{"formula": "CsSbF4", "sg": "Pbam", "case": "Sr on Cs's site, site 4h at 0.14 0.76 0.5", "xc": "r²SCAN with HSE06 band edges", "unpaired-electron count n_unp at a net charge of +1": 0.00, "unpaired-electron count n_unp at a net charge of 0": 1, "unpaired-electron count n_unp at a net charge of -1": 0.00}
{"formula": "monoclinic In1 O6 Sr2 Ta1", "sg": "P21/c", "case": "strontium-on-indium antisite (Sr_In)", "xc": "r²SCAN with HSE06 band edges", "remark": "further charges may be stable", "unpaired-electron count n_unp at a net charge of +1": 0.00, "unpaired-electron count n_unp at a net charge of 0": 1, "unpaired-electron count n_unp at a net charge of -1": 0.00}
{"formula": "C11H16Cl3N5Pd", "sg": "P-1", "case": "C vacancy, site 2i at 0.05 0.22 0.07", "xc": "r²SCAN+rVV10 with HSE06 band edges", "remark": "further charges may be stable", "unpaired-electron count n_unp at a net charge of 0": 0.00, "unpaired-electron count n_unp at a net charge of -1": 1, "unpaired-electron count n_unp at a net charge of -2": 0.00}
{"formula": "CaTe2O5", "sg": "P21/c", "case": "Te on Ca's site", "xc": "r²SCAN with HSE06 band edges", "remark": "further charges may be stable", "unpaired-electron count n_unp at a net charge of +4": 0.00, "unpaired-electron count n_unp at a net charge of +2": 0.00, "unpaired-electron count n_unp at a net charge of 0": 0.00, "unpaired-electron count n_unp at a net charge of -1": 1, "unpaired-electron count n_unp at a net charge of -2": 0.00}
{"formula": "CaAgScS3", "sg": "P21/m", "case": "Fe on Sc's site", "xc": "r²SCAN with HSE06 band edges", "unpaired-electron count n_unp at a net charge of 0": 5, "unpaired-electron count n_unp at a net charge of -1": 4, "unpaired-electron count n_unp at a net charge of -2": 3}
{"formula": "cubic hafnium vanadate", "sg": "Pa-3", "case": "vanadium-on-hafnium antisite", "xc": "r²SCAN with HSE06 band edges", "unpaired-electron count n_unp at a net charge of +1": 0.00, "unpaired-electron count n_unp at a net charge of 0": 1, "unpaired-electron count n_unp at a net charge of -1": 2, "unpaired-electron count n_unp at a net charge of -2": 3}
{"formula": "wolframite indium orthotantalate", "sg": "P2/c", "case": "titanium at the tantalum position (Ti_Ta)", "xc": "r²SCAN with HSE06 band edges", "unpaired-electron count n_unp at a net charge of +3": 0.00, "unpaired-electron count n_unp at a net charge of +2": 1, "unpaired-electron count n_unp at a net charge of +1": 0.00, "unpaired-electron count n_unp at a net charge of 0": 1, "unpaired-electron count n_unp at a net charge of -1": 0.00}
{"formula": "trigonal Ga3 O14 Sb1 Si2 Sr3", "sg": "P321", "case": "antimony vacancy (V_Sb)", "xc": "r²SCAN with HSE06 band edges", "unpaired-electron count n_unp at a net charge of -5": 0.00}
{"formula": "YPSe3S", "sg": "P-1", "case": "interstitial Y", "xc": "r²SCAN+rVV10 with HSE06 band edges", "remark": "further charges may be stable", "unpaired-electron count n_unp at a net charge of +3": 0.00, "unpaired-electron count n_unp at a net charge of +1": 0.00, "unpaired-electron count n_unp at a net charge of 0": 1}
{"formula": "triclinic Hf7 O16 Ti1", "sg": "P1", "case": "oxygen self-interstitial (O_i)", "xc": "r²SCAN with HSE06 band edges", "remark": "further charges may be stable", "unpaired-electron count n_unp at a net charge of +1": 1, "unpaired-electron count n_unp at a net charge of 0": 0.00, "unpaired-electron count n_unp at a net charge of -2": 0.00}
{"formula": "Sr2YAg5S6", "sg": "C2/m", "case": "La on Sr's site", "xc": "r²SCAN with HSE06 band edges", "remark": "further charges may be stable", "unpaired-electron count n_unp at a net charge of +1": 0.00, "unpaired-electron count n_unp at a net charge of 0": 1}
{"formula": "tetragonal Ag1 Al2 Cu1 Te4", "sg": "I-42m", "case": "tellurium self-interstitial (Te_i)", "xc": "r²SCAN+rVV10 with HSE06 band edges", "unpaired-electron count n_unp at a net charge of +1": 1, "unpaired-electron count n_unp at a net charge of 0": 0.00}
{"formula": "CdCON2H4Cl2", "sg": "P-1", "case": "O on N's site, site 2i at 0.23 0.84 0.42", "xc": "r²SCAN+rVV10 with HSE06 band edges", "unpaired-electron count n_unp at a net charge of +1": 0.00, "unpaired-electron count n_unp at a net charge of 0": 1, "unpaired-electron count n_unp at a net charge of -1": 0.00}
{"formula": "triclinic Cs3 Li1 O16 Ti7", "sg": "P1", "case": "titanium vacancy (V_Ti), 1a position with (x, y, z) = (0.2, 0.1, 0.62)", "xc": "r²SCAN with HSE06 band edges", "unpaired-electron count n_unp at a net charge of +4": 0.00, "unpaired-electron count n_unp at a net charge of +3": 1, "unpaired-electron count n_unp at a net charge of +2": 0.00, "unpaired-electron count n_unp at a net charge of +1": 1, "unpaired-electron count n_unp at a net charge of 0": 0.00, "unpaired-electron count n_unp at a net charge of -1": 1}
{"formula": "trigonal carborundum (SiC)", "sg": "P3m1", "case": "vanadium at the silicon position, 1b site (1/3, 2/3, 0.6)", "xc": "r²SCAN with HSE06 band edges", "unpaired-electron count n_unp at a net charge of +1": 0.00, "unpaired-electron count n_unp at a net charge of 0": 1, "unpaired-electron count n_unp at a net charge of -1": 2}
{"formula": "Ag2SeO3", "sg": "P21/c", "case": "O vacancy, site 4e at 0.31 0.22 0.81", "xc": "r²SCAN with HSE06 band edges", "remark": "further charges may be stable; From another starting structure this defect rearranged the whole cell, so a lower form exists, its energies are upper limits, and its levels may be wrong", "unpaired-electron count n_unp at a net charge of +2": 0.00, "unpaired-electron count n_unp at a net charge of +1": 1, "unpaired-electron count n_unp at a net charge of 0": 0.00}
{"formula": "defect chalcopyrite zinc gallium telluride", "case": "tellurium-on-gallium antisite (Te_Ga), 2c site (0, 0.5, 0.25)", "xc": "r²SCAN+rVV10 with HSE06 band edges", "unpaired-electron count n_unp at a net charge of +1": 0.00, "unpaired-electron count n_unp at a net charge of 0": 1, "unpaired-electron count n_unp at a net charge of -1": 0.00, "unpaired-electron count n_unp at a net charge of -2": 1, "unpaired-electron count n_unp at a net charge of -3": 0.00}
{"formula": "rhombohedral Al1 As1 Se1 Zn1", "sg": "R3m", "case": "silicon at the aluminum position (Si_Al)", "xc": "r²SCAN with HSE06 band edges", "remark": "further charges may be stable", "unpaired-electron count n_unp at a net charge of +1": 0.00, "unpaired-electron count n_unp at a net charge of 0": 1}
{"formula": "triclinic H2 I3 O9 Rb1", "sg": "P1", "case": "chlorine at the oxygen position (Cl_O), 1a position with (x, y, z) = (0.0, 0.58, 0.06)", "xc": "r²SCAN with HSE06 band edges", "unpaired-electron count n_unp at a net charge of +1": 0.00, "unpaired-electron count n_unp at a net charge of 0": 1, "unpaired-electron count n_unp at a net charge of -1": 0.00}
{"formula": "monoclinic B2 Ba1 Se4", "sg": "Cc", "case": "potassium at the barium position (K_Ba)", "xc": "r²SCAN+rVV10 with HSE06 band edges", "remark": "further charges may be stable", "unpaired-electron count n_unp at a net charge of 0": 1, "unpaired-electron count n_unp at a net charge of -1": 0.00}
{"formula": "monoclinic Ca4 Ge1 N4", "sg": "P21/c", "case": "nitrogen-on-germanium antisite (N_Ge)", "xc": "r²SCAN with HSE06 band edges", "unpaired-electron count n_unp at a net charge of +1": 0.00, "unpaired-electron count n_unp at a net charge of -1": 0.00, "unpaired-electron count n_unp at a net charge of -2": 1}
{"formula": "RTP (RTP)", "case": "tantalum at the titanium position (Ta_Ti), 4a position with (x, y, z) = (0.13, 0.5, 0.57)", "xc": "r²SCAN with HSE06 band edges", "remark": "further charges may be stable; Its formation energy is below zero at every Fermi level, so either the crystal takes up this defect in bulk, or a competing phase that would limit it isn't listed", "unpaired-electron count n_unp at a net charge of +1": 0.00, "unpaired-electron count n_unp at a net charge of 0": 1}
{"formula": "tetragonal Ba3 Br1 In1 Se4", "sg": "I4/mcm", "case": "bromine-on-selenium antisite (Br_Se)", "xc": "r²SCAN+rVV10 with HSE06 band edges", "unpaired-electron count n_unp at a net charge of +1": 0.00, "unpaired-electron count n_unp at a net charge of 0": 1, "unpaired-electron count n_unp at a net charge of -1": 0.00}
{"formula": "orthorhombic Ge1 O8 Ti3", "sg": "C222", "case": "germanium vacancy (V_Ge)", "xc": "r²SCAN with HSE06 band edges", "remark": "further charges may be stable", "unpaired-electron count n_unp at a net charge of +2": 0.00, "unpaired-electron count n_unp at a net charge of +1": 1, "unpaired-electron count n_unp at a net charge of 0": 2, "unpaired-electron count n_unp at a net charge of -4": 0.00}